Calculated properties

With r2SCAN+D3(BJ), we obtain for AmNTe (space group #129) a heat of formation of -1.0 eV atom⁻¹.

Calculations on V5Co (space group Cmmm) with DFT-PBEsol yield an electronic density of states near the Fermi level (within about 0.2 eV) of 0.946 states/eV per atom.

Calculations on C4H5N3Se (space group P-1) (at 1.5 GPa) with rVV10 (remark: doubtful: the cell isn't fully relaxed) yield a lowest optical phonon frequency at Γ (imaginary shown as negative) of 41.00 cm^-1.

Calculations on MoRu6 (space group C2/m) with DFT-r2SCAN yield a lattice constant a of 8.554 Å, a cell parameter along the b axis of 3.807 Å, a lattice constant c of 6.035 Å, a ρ_calc of 11.99 g/cc, a mean nearest-neighbour (NN) spacing of 2.675 Å and a β angle of the conventional unit cell of 98.09 °.

Calculations on Ag2CoGeSe4 (space group #31) (spins parallel) with DFT-r2SCAN yield a total magnetic moment per atom of 0.4 μ_B/atom.

With vdW-DF-cx, we obtain for SrPd2In (space group #51) (+1% biaxial strain in the (001) plane) an electronic density of states near the Fermi level (within about 0.2 eV) of 0.404 states/eV per atom.

With DFT-r2SCAN, we obtain for AuMnZrS4 (space group #74) an average volume per atom of 21 Å³/atom.

Calculations on PtTe2 (space group #164) (+1% biaxial strain in the (0001) plane) with DFT-r2SCAN yield a lattice constant a of 4.087 Å, a ρ_calc of 9.594 g/cc, a mean nearest-neighbour (NN) spacing of 2.717 Å, a shortest Te–neighbor distance in the first coordination shell of 2.717 Å, a maximum distance from Te to its first-shell neighbors of 2.717 Å and a strain along the (0001) plane normal of -1.691 %. Experiment gives unstrained PtTe2 (CdI2 type (C6), P-3m1) a = 4.01, c = 5.2 Å. Experiment gives unstrained PtTe2 (moncheite, P-3m1) a density of 10.16 g/cm³.

Calculations on Ag2ZnSiSe2Te2 (space group C2) (+2% uniaxial strain along [100], other dimensions held) with DFT-PBEsol (remark: doubtful: the gap is so narrow that the bands may be inverted) yield an electron effective mass of 0.05 m_e.

Calculations on YSeCl (space group #59) (on the lattice of YSCl) with HSE06+D3 yield a computed E_g of 3.0 eV.

Calculations on Ca2Ti2SnO8 (space group #12) (-3% uniaxial strain along [001]) with rigid-ion Morse (force field) yield an energy difference ΔE with respect to the unstrained lattice of 7.821 meV/atom and a tension-positive uniaxial stress of -6.298 GPa.

With PET-OMat-S (machine-learned potential), we obtain for Na2SeS (space group P63mc) (-1.6% biaxial strain in the (10-10) plane) an average volume per atom of 24 Å³/atom.